Computed values

orthorhombic Ag2H2F5 [Immm], (010) surface plane, film thickness 7.2 Å
functional: HSE06 hybrid DFT
calculated energy band gap: 0.00 eV

monoclinic CuAu3In5Sn3 [Cm]
functional: MACE-MPA-0 (machine-learned potential)
mean atomic volume: 24.6 Å^3/atom

rhombohedral TiV2MoO6 [R3], Nb-for-Ti substitution, sublattice concentration 1/4
functional: N12
remark: doubtful
net spin magnetic moment per cell: 8.999 μ_B
largest local spin magnetic moment μ_spin: 1.533 μ_B

triclinic Cd6SeTe5 [P1]
functional: HSE06 hybrid DFT
unit-cell parameter a: 4.590 Å
unit-cell parameter b: 7.511 Å
c-axis length: 12.14 Å

tetragonal MgRh2NiN [P4/mmm], neutral Ni vacancy defect, 30-atom simulation cell
functional: r2SCAN meta-GGA
electronic density of states near the Fermi level (within about 0.4 eV): 0.652 states/eV per atom

trigonal Pb5CdS6 [P-3m1], (10-10) surface plane, film thickness 10.7 Å
functional: HSE06 hybrid DFT
calculated energy band gap: 1.42 eV

YIr2O6, slab model of the (11-20) surface, thickness: approx. 10 Å, indexing: ordered cell
functional: MS-B86bl
remark: not the ground state
electronic density of states near the Fermi level (within about 0.2 eV): 0.418 states/eV per atom
electron spin polarization in an energy window around E_F: 17.06 %
largest local spin magnetic moment μ_spin: 0.130 μ_B

1T-VS2 [P-3m1], Te substituting for V, 1 in 9
functional: MACE-MPA-0 (machine-learned potential)
remark: doubtful: it includes the strain energy of another functional's geometry
substitution energy: 3.42 eV